{"compound": "Bi₂MnSnS₆", "space_group": "P4₂/nnm", "method": "r²SCAN+rVV10", "volume per atom [Å³/atom]": 25.7}